DFT results

1. PtTe (space group R$\bar{3}$m), sheet, 3 layers: rev-vdW-DF2 density of states within about 0.2 eV of the Fermi level 0.491 states/eV per atom